{"formula": "aluminum gallium oxide AlGaO₃", "sg": "R3c, no. 161", "case": "(0001) in-plane biaxial strain of +3.6%, no out-of-plane cell relaxation", "xc": "LDA", "lowest zone-center optical phonon frequency (negative if imaginary) [cm⁻¹]": 176.3, "mean clamped-ion dielectric constant": 3.918, "orientationally averaged refractive index in the long-wavelength limit": 1.980, "birefringence Δn (ne − no)": -0.052}
{"formula": "gallium aluminum arsenide Ga₃AlAs₄", "sg": "Amm2, no. 38", "case": "external pressure of 4 GPa", "xc": "GFN1-xTB (tight binding)", "lowest zone-center optical phonon frequency (negative if imaginary) [cm⁻¹]": 34.74}
{"formula": "HfTi3", "sg": "P4/mmm", "xc": "r2SCAN", "lowest zone-center optical phonon frequency (negative if imaginary) [cm⁻¹]": 107.6}
{"formula": "potassium platinum nickel hydride K₄PtNiH₄", "sg": "P4/mmm, no. 123", "xc": "PBEsol", "lowest zone-center optical phonon frequency (negative if imaginary) [cm⁻¹]": 34.14}